With r2SCAN+rVV10, we obtain for a P-3m1 HfTe2 (0001)/F-43m LiAlSi (110) stack a minimum interfacial distance of 2.90 Å and an interface dipole potential step ΔV of 0.78 eV.